Within DFT (LDA), a 2D slab of GeCr$_{2}$SiSe$_{6}$ (remark: doubtful) is found to have a conduction band minimum below the vacuum level of 4.93 eV.

Within LAK, the (110) surface of AlN (Fm-3m) (15.7 Å film) is found to have a conduction band minimum below the vacuum level of 3.02 eV. Experiment gives AlN (P63mc) an electron affinity of 1.9 eV.